DFT results

rev-vdW-DF2//r2SCAN+rVV10 gives tricarbonyl(trimethylenemethane)ruthenium adsorbed on a full inhibitor layer of iodoethane (bound by EtI → C2H4* + I* + ½ H2; 2.5 per nm²) on clean ruthenium (0001) surface (supercell area of 1.57 nm²) (remark: not checked against measurements) an energy change on adsorption of the intact molecule (negative if bound) of -0.54 eV.